Calculations on CuAu-ordered GaAlN2 (P-4m2) with DFT (r2SCAN) yield a lowest optical phonon at the zone centre (negative if imaginary) of 258.7 cm⁻¹, a lattice thermal conductivity across the c axis at 300 K of 161.5 W/(m K) and a mean lattice thermal conductivity at 300 K with a single isotope of each element of 157.6 W/(m K).